Simulation summary

Nb₆WPt (#139) / HSE06 / theoretical energy gap: 0.00 eV
MgZn₂SeTe₂ (#156), uniaxial strain ∥ [0001]: +3.6% / MS-PBEl / theoretical energy gap: 0.76 eV